Computed values

CoCu [P2/m], (001) surface, 12.1 Å film
functional: r²SCAN
remark: doubtful: it includes the strain energy of another functional's geometry
E_surf: 1.82 J/m²

rhombohedral ordered In₀.₈Ga₀.₂Sb [#160], (112̄0) surface plane, 9.3 Å film
functional: r²SCAN
remark: doubtful: it includes the strain energy of another functional's geometry
E_surf: 0.43 J/m²

tetragonal LaSi₂NbO₈ [#119], (100) surface plane, 10.4 Å film
functional: WC
remark: doubtful: it includes the strain energy of another functional's geometry
E_surf: 0.53 J/m²

orthorhombic CsSrBr₃ (cesium strontium bromide) [#62], (100) surface plane, 16.8 Å film
functional: PBE+D4
remark: doubtful: it includes the strain energy of another functional's geometry
E_surf: 0.28 J/m²

alpha-Fe, (111) surface plane, 5.6 Å film
functional: PBE+rVV10L
remark: doubtful: it includes the strain energy of another functional's geometry
E_surf: 3.18 J/m²
measured: Fe (Im-3m): mean surface energy = 2.1 J/m² (generally measured just below the melting point)

trigonal intermetallic Au₃Mg₂ [#164], (0001) surface plane, 16.8 Å film
functional: CHGNet 0.3.0 (machine-learned potential)
E_surf: 0.11 J/m²

orthorhombic VCoSi (vanadium cobalt silicide) [#62], (100) surface plane, 6.0 Å film
functional: PBEsol
remark: doubtful: it includes the strain energy of another functional's geometry
E_surf: 3.44 J/m²

hexagonal ordered Mg₀.₇₅Zn₀.₂₅S [#187], (112̄0) surface plane, 6.3 Å film
functional: MACE-MPA-0 (machine-learned potential)
E_surf: 0.54 J/m²

orthorhombic Ca₃GaAl₂Sb (calcium gallium aluminum antimonide) [#44], (100) surface plane, 4.3 Å film
functional: SevenNet-l3i5 (machine-learned potential)
E_surf: 0.60 J/m²

hexagonal HfMoN₂ (hafnium molybdenum nitride) [#187], (112̄0) surface plane, 5.4 Å film
functional: PBEsol
E_surf: 1.16 J/m²

cubic Cr [#229], (111) surface plane, 6.5 Å film
functional: PET-MAD-S 1.6 (machine-learned potential)
E_surf: 3.93 J/m²
measured: Cr (Im-3m): mean surface energy = 2.3 J/m² (solid at melting point)

monoclinic intermetallic Fe₂Co₄Ni [#12], (100) surface plane, 14.9 Å film
functional: PBEsol
E_surf: 2.97 J/m²

tetragonal YScInN₃ (yttrium scandium indium nitride) [#107], (110) surface plane, 4.7 Å film
functional: PET-OMat-S (machine-learned potential)
E_surf: 0.79 J/m²

monoclinic In₂Te₂S [#8], (010) surface plane, 8.5 Å film
functional: PBEsol
remark: doubtful: it includes the strain energy of another functional's geometry
E_surf: 0.23 J/m²

rock-salt LaTe, (001) surface plane, 13.0 Å film
functional: PBE
E_surf: 0.36 J/m²

cubic TiPdSi (titanium palladium silicide) [#216], (110) surface plane, 8.2 Å film
functional: PET-OMat-S (machine-learned potential)
E_surf: 1.89 J/m²

rhombohedral CdZn₄S₄Te [#160], (112̄0) surface plane, 6.0 Å film
functional: PBE+D3(BJ)
remark: doubtful: it includes the strain energy of another functional's geometry
E_surf: 0.57 J/m²

orthorhombic ordered CdS₀.₅Se₀.₅ [#31], (100) surface plane, 4.2 Å film
functional: PBEsol
E_surf: 0.32 J/m²

trigonal CdZn₂S₂Se [#156], (112̄0) surface plane, 7.9 Å film
functional: PBEsol
E_surf: 0.32 J/m²

rhombohedral In₃Al₂NAs₄ [#160], (010) surface plane, 8.1 Å film
functional: MS2
remark: doubtful: it includes the strain energy of another functional's geometry
E_surf: 0.54 J/m²

δ-Al₃Ni₂, (0001) surface plane, 14.7 Å film
functional: PBE+D2
remark: doubtful: it includes the strain energy of another functional's geometry
E_surf: 2.12 J/m²

cubic ordered Ta₀.₂₅Nb₀.₇₅ [#225], (110) surface plane, 11.6 Å film
functional: PET-OMat-S (machine-learned potential)
E_surf: 2.04 J/m²

MnP-type PdSi [#62], (001) surface plane, 12.4 Å film
functional: rev-vdW-DF2
remark: doubtful: it includes the strain energy of another functional's geometry
E_surf: 1.83 J/m²

rhombohedral NiSnAs₂ (nickel tin arsenide) [#160], (112̄0) surface plane, 6.0 Å film
functional: optB88-vdW
remark: doubtful: it includes the strain energy of another functional's geometry
E_surf: 0.67 J/m²